When SnPb5S3TeSe2 (Cm) is calculated with r²SCAN, the formation energy is -0.58 eV atom⁻¹.

When HfZr3Se4Te4 (Cm) is calculated with r2SCAN+D3(BJ), the formation energy is -1.30 eV atom⁻¹.

When SrIr4Ga2Ge4 (I-42m) is calculated with GGA-PBEsol, the formation energy is -0.53 eV atom⁻¹.

We ran PET-OMat-S (machine-learned potential) on Fe2Pt3Ni4 (No. 12) and found that its formation energy is -0.15 eV atom⁻¹.

We ran MACE-MPA-0 (machine-learned potential) on U2Ir2Sn (P4/mbm) and found that its formation energy is -0.50 eV atom⁻¹.

When SnSi2Ge6C (No. 8) is calculated with BLYP (remark: doubtful: it includes the strain energy of another functional's geometry), the formation energy is 0.31 eV atom⁻¹.

We ran WC on TiV2Sn (P42/mmc) (remark: doubtful: it includes the strain energy of another functional's geometry) and found that its formation energy is -0.16 eV atom⁻¹.

We ran GGA-PBEsol on Mg2Sb3As (Cm) and found that its formation energy is -0.16 eV atom⁻¹.